DFT results

Sr2PtNiO6 in R-3, -1.5% biaxial strain in the (11-20) plane by hybrid DFT (HSE06) → calculated energy gap 0.55 eV
CdAsP in C2 by HSEsol → calculated energy gap 0.00 eV
zirconium silicate (ZrSiO4) in Pmmm by r²SCAN+rVV10 (remark: doubtful: it includes the strain energy of another functional's geometry) → E_form -3.05 eV/atom [expt.: ZrSiO4 (phase not stated): formation enthalpy -2033.4 kJ/mol, or -3.5125 eV/atom (298 K)]
C10H16N2O8Pd in P1 by DFT (LDA) → calculated lowest direct bandgap 2.468 eV